First-principles data

At the DFT (r2SCAN) level, grossite (CaAl$_4$O$_7$) shows a hole effective mass at 2° from the c axis of 0.73 m0, a hole effective mass at 2 degrees from the direction perpendicular to the bc plane of 24 m0 and a hole effective mass along the b axis of 49 m0.
According to DFT (r2SCAN), Mg$_2$ZrS$_4$ (space group P4$_1$22, tetragonal) has a m$_h$ (∥ ab) of 1.5 m0 and a hole mass parallel to the c-axis of 1.5 m0.
According to r²SCAN+rVV10, Ba$_2$InGaSe$_5$ (space group Cmc2$_1$, orthorhombic) has an a-axis hole effective mass of 0.65 m0, a hole mass parallel to the c-axis of 2.0 m0 and a hole effective mass along the b axis of 2.6 m0.
According to r²SCAN+rVV10, NaInP$_2$S$_6$ (space group Fdd2, orthorhombic) has a hole effective mass along the b axis of 3.0 m0, an a-axis hole effective mass of 5.0 m0 and a hole mass parallel to the c-axis of 16 m0.
At the r²SCAN+rVV10 level, C$_6$H$_9$N$_3$O$_5$S (space group Cc, monoclinic) shows a hole effective mass at 6° from the c axis of 23 m0.
According to r²SCAN+U+rVV10, Co5CrO12 (space group P-1) has a [1−10] hole mass of 1.2 m0.
According to DFT (r2SCAN), SrFeN$_3$ (space group Cmcm, orthorhombic) has a hole mass parallel to the c-axis of 1.4 m0, an a-axis hole effective mass of 1.8 m0 and a hole effective mass along the b axis of 5.4 m0.
According to r²SCAN+rVV10, AuSbS$_2$ (space group R-3m, rhombohedral) has a m$_h$ (∥ ab) of 0.83 m0 and a hole mass parallel to the c-axis of 0.41 m0.
At the r²SCAN+rVV10 level, ZnAlSbTe (space group R3m, rhombohedral) shows a m$_h$ (∥ ab) of 0.30 m0 and a hole mass parallel to the c-axis of 1.1 m0.
At the DFT (r2SCAN) level, TbAlTeO$_6$ (space group P312, trigonal) shows a m$_h$ (∥ ab) of 7.1 m0 and a hole mass parallel to the c-axis of 2.6 m0.
According to DFT (r2SCAN), Ba$_2$Cu$_2$PuS$_5$ (space group C2/m, monoclinic) has a hole effective mass along the b axis of 0.75 m0, an a-axis hole effective mass of 1.9 m0 and an out-of-plane hole effective mass (⊥ ab) of 4.6 m0.
According to r²SCAN+rVV10, Ba$_2$AlTiTe$_5$ (space group Cmc2$_1$, orthorhombic) has an a-axis hole effective mass of 1.2 m0 and a hole mass parallel to the c-axis of 28 m0.
At the DFT (r2SCAN) level, TlGaSiO$_4$ (space group P6$_3$, hexagonal) shows a m$_h$ (∥ ab) of 7.0 m0 and a hole mass parallel to the c-axis of 3.6 m0.
At the DFT (r2SCAN) level, CuTaF$_6$ (space group R-3, rhombohedral) shows a m$_h$ (∥ ab) of 7.0 m0 and a hole mass parallel to the c-axis of 6.0 m0.
At the DFT (r2SCAN) level, Rb$_2$Mg(SeO$_3$)$_2$ (space group R-3m, rhombohedral) shows a m$_h$ (∥ ab) of 6.9 m0 and a hole mass parallel to the c-axis of 4.4 m0.
According to r²SCAN+rVV10, C12H8Ca2O6 (space group P21/c) has a hole effective mass along the b axis of 3.3 m0 and a hole mass parallel to the c-axis of 3.7 m0.